## Cu₂SiSe₄(101) [#121], 4.7 Å film
vdW-DF3-opt1 results
remark: doubtful: it includes the strain energy of another functional's geometry
surface formation energy: 0.44 J/m2

## GaCuIrV [#216]
DFT-PBEsol results
remark: doubtful: the cell is unstable against strain in DFT
C11: 204.2 GPa
C12: 226.5 GPa
C44: 101.2 GPa

## In₂Sb₄O₈BrCl [#139]
revTPSS results
remark: doubtful: the cell and its end members may not have kept one structure
E_mix (ref. InSb₂O₄Br and InSb₂O₄Cl, both P4/mmm): 1.973 meV/atom

## Zn₃Mg₂S₄O [#5]
r2SCAN+D3(BJ)-ATM results
heat of formation: -1.44 eV per atom

## Ga₃PtSr(100) [#107], 6.5 Å film
r2SCAN+SOC results
remark: doubtful
D(E) averaged from about 0.2 eV below to about 0.2 eV above EF: 0.444 states/eV per atom

## α-Ga₄GeO₈ [#12], Mo_Ga (4-fold site), 12.5% Mo
DFT-r2SCAN results
remark: doubtful: the cells may differ in a second way, such as a distortion that only some of them made, so their differences needn't come from the stated change
net μ_spin per cell: 2.958 Bohr magnetons
maximum site-projected spin moment: 1.761 Bohr magnetons

## Ag8Cu [P-1], (001) surface, 12.2 Å film
r2SCAN+D3(BJ)-ATM results
remark: doubtful: it includes the strain energy of another functional's geometry
surface formation energy: 1.29 J/m2

## Al₁₂NbTi₆Ta₅ [#139]
DFT-HSE06 results
remark: doubtful: it includes the strain energy of another functional's geometry
heat of formation: -0.38 eV per atom

## Cd₃BeTe₄ [#215]
DFT-PBEsol results
heat of formation: -0.34 eV per atom

## beta-silylpotassium, Ge_Si, 1 in 8
DFT-PBEsol results
substitution energy E_sub: 0.02 eV

## MoWS₄ [#7], two-dimensional crystal, 1 layer
DFT (LDA) results
conduction-band effective mass: 0.39 m_0

## W [Pm-3n], Ag substituting for W (14-fold site), 3.12% Ag
DFT-HSE06 results
D(E) averaged from about 0.4 eV below to about 0.4 eV above EF: 0.328 states/eV per atom